formula; system; functional; result
second saddle point on the path by which water, aided by H₃PO₄, cleaves the Si–N bond of the silicon nitride model compound Si(NH₂)₃-NH₂ in aqueous solution; "3 further explicit waters, etchant at 1 mol/L, associative path; at this point: H transfer"; ωB97M-V/SMD//B3LYP-D4; "Wiberg bond order between the central Si and the leaving N 0.50; q_IAO(central Si) 1.73 e; IAO-derived partial atomic charge on the N being displaced -0.78 e"
second transition state in the aqueous cleavage of the Si-N bond of Si(OH)2-NH in the ring Si(OH)2NH(SiH2NH) (a cluster model of silicon nitride) by acid hydrolysis with H3O⁺; "3 further explicit waters, etchant at 1 mol/L, associative path; at this point: Si-N breaks and H transfer"; ωB97M-V/SMD//B3LYP-D4; "Wiberg bond order between the central Si and the leaving N 0.24; q_IAO(central Si) 1.85 e; IAO-derived partial atomic charge on the N being displaced -0.99 e"
first intermediate formed when OH⁻ cleaves the Si-N bond of Si(NH₂)₃-NHSi(OH)₃ (a silicon nitride model cluster) in water; "3 further explicit waters, etchant at 1 mol/L, associative path; at this point: adduct"; ωB97M-V/SMD//B3LYP-D4; "Wiberg bond order between the central Si and the leaving N 0.68; q_IAO(central Si) 1.69 e; IAO-derived partial atomic charge on the N being displaced -1.20 e; Wiberg bond index of the newly formed Si–O bond 0.49"
second TS on the Si-N cleavage pathway for the reaction between OH⁻ and the silicon nitride model cluster Si(NHSiH₃)(NH₂)₂-NHSiH₃ (solvent: water); "3 further explicit waters, etchant at 1 mol/L, associative path; at this point: H transfer"; ωB97M-V/SMD//B3LYP-D4; "Wiberg bond order between the central Si and the leaving N 0.43; q_IAO(central Si) 1.70 e; IAO-derived partial atomic charge on the N being displaced -1.04 e"